Computed values

Crystal; Case; Functional; Remark; Result
Si(111), with one OH on each top Si atom; ordered monolayer of the aminosilane C12H29NSi (O-H* + R-SiMe2(NMe2) → O-SiMe2R* + HNMe2, R = octyl), 2.23 molecules per nm², 2 per cell; r2SCAN+rVV10 on rev-vdW-DF2 geometries; not checked against measurements; ΔE_rxn per molecule (vs uncoated surface + gas, negative if favourable) -1.27 eV
encounter complex in the gas-phase protolytic reaction of BBr₂NH₂ with NH₃ yielding BBr(NH₂)₂ and HBr; singlet; ωB97M-V//ωB97X-D3(BJ); not checked against measurements; H_rel (298 K, separated reactants as zero) -44.4 kJ mol⁻¹